DFT (r2SCAN) run on LaPt2Ge2 (P2_1/c, no. 14), (001) face finished: γ_surf = 1.15 J/m^2
DFT-PBEsol run on Sr3AgSn3 (C2/m, no. 12), (10-1) face finished: γ_surf = 0.63 J/m^2
r²SCAN+rVV10 run on Ga3O3(PO4) (R3m, no. 160), (11-20) face finished: γ_surf = 2.13 J/m^2
DFT (r2SCAN) run on Cs16BrF15 (Fm-3m, no. 225), (100) face (remark: perhaps lowered by a distortion) finished: γ_surf = 0.21 J/m^2
DFT (r2SCAN) run on V4Ni5 (I4/mmm, no. 139), (301) face, spin-paired calculation finished: γ_surf = 2.49 J/m^2
RPBE run on Pd16B3 (C2/c, no. 15), (100) face finished: γ_surf = 1.28 J/m^2
DFT (r2SCAN) run on Mg2GeSiN4 (Pc, no. 7), (010) face finished: γ_surf = 1.92 J/m^2
DFT (r2SCAN) run on ScHf3Zr2 (P-62m), (21-31) surface finished: γ_surf = 1.89 J/m^2
DFT (r2SCAN) run on Li2MgAl5 (I4/mmm, no. 139), (213) face finished: γ_surf = 0.87 J/m^2
DFT (r2SCAN) run on Zr3BiN (Pm-3m), (111) surface (remark: perhaps lowered by a distortion) finished: γ_surf = 1.09 J/m^2
r²SCAN+rVV10 run on ScGe3 (Cmcm, no. 63), (151) face finished: γ_surf = 1.28 J/m^2
r²SCAN+rVV10 run on Li3AuS2 (Ibam, no. 72), (010) face finished: γ_surf = 0.71 J/m^2
DFT (r2SCAN) run on ScPdZn (P-62m), (10-11) surface finished: γ_surf = 1.38 J/m^2
DFT (r2SCAN) run on Ta3GaC (Cmcm, no. 63), (011) face finished: γ_surf = 2.75 J/m^2
DFT (r2SCAN) run on Zr5Hg3 (I4/mcm, no. 140), (112) face finished: γ_surf = 1.55 J/m^2
r²SCAN+rVV10 run on La3CuSiS7 (P6_3, no. 173), (10-10) face finished: γ_surf = 0.82 J/m^2